a CrB-type YGe(100) slab (space group Cmcm, no. 63) (8.5 Å film) was studied in optPBE-vdW, where its workfunction equals 3.94 eV.